Formula & Symmetry & System & Method & Remark & Result \\
\hline
Al$_{3}$Pd$_{2}$Ca & P6/mmm & (21$\bar{3}$0) facet & DFT (r2SCAN) & - & specific surface energy 1.31 J/m2 \\
double perovskite UMgBa$_{2}$O$_{6}$ & - & - & DFT (r2SCAN) & - & high-frequency dielectric constant ε$_{∞}$ (r2SCAN) 4.07 \\
NbSn$_{4}$Cd$_{3}$Cu$_{8}$Te$_{8}$Se$_{8}$ & Cm & - & r²SCAN+rVV10 & - & net spin moment 0.00 Bohr magnetons per atom \\
K2ZrTe3 & P21/c & (010) surface & r²SCAN+rVV10 & - & specific surface energy 0.29 J/m2 \\
Co$_{3}$Mg$_{2}$O$_{8}$ & R$\bar{3}$m & - & DFT (r2SCAN) & - & shear modulus of elasticity 65 GPa; Young's modulus E 173 GPa \\
ZnMo2O7 & P21 & - & DFT (r2SCAN) & - & shear modulus of elasticity 15 GPa; Young's modulus E 33 GPa \\
defect chalcopyrite cadmium aluminum selenide & I$\bar{4}$ & - & DFT (r2SCAN) & - & formation energy -0.97 eV/atom \\
MoW$_{2}$ & Fd$\bar{3}$m & - & DFT (r2SCAN) & the magnetic order is undecided & net spin moment 0.26 Bohr magnetons per atom \\
Ir$_{2}$Ca$_{3}$Ge$_{2}$ & Pbcm & - & DFT (r2SCAN) & - & net spin moment 0.00 Bohr magnetons per atom \\
Th$_{5}$C$_{4}$F & C2/m & - & DFT (r2SCAN) & - & net spin moment 0.00 Bohr magnetons per atom \\
Cd$_{3}$Ba$_{4}$Li$_{2}$As$_{6}$ & Cmcm & - & an optimally tuned hybrid with spin-orbit coupling & - & calculated E$_{g}$ 0.99 eV \\
InBiS$_{2}$ & P$\bar{1}$ & - & hybrid DFT (HSE06) & - & calculated direct band gap 1.27 eV; calculated E$_{g}$ (with SOC) 1.21 eV \\
FeVH & Pmma & - & DFT (r2SCAN) & - & net spin moment 0.00 Bohr magnetons per atom \\
CdAg$_{2}$SiTeSe$_{3}$ & Cm & (010) facet & r²SCAN+rVV10 & on (010), S next to Ag and Cd, H to Se & dissociation barrier of adsorbed H$_{2}$S with the functional used in this calculation 0.25 eV; E$_{TS}$ for H$_{2}$S dissociation with this run's functional -0.62 eV; E$_{ads}$(dissociated H$_{2}$S, adjacent fragments, this run's functional) -1.09 eV \\
ZnCdHg$_{2}$S$_{4}$ & I$\bar{4}$2m & - & derived from a search for surface states (r²SCAN+rVV10) & - & bulk bandgap retention at the surface with a semilocal functional 100 % \\
MoCu$_{2}$O$_{4}$ & Fddd & Zr at the Mo position (ZrMo) & the study of a defect (r²SCAN, against HSE06's band edges, with one trapped carrier's self-interaction removed) & - & defect formation enthalpy at mid-gap E$_{F}$ under the growth conditions most favourable to the defect 2.67 eV \\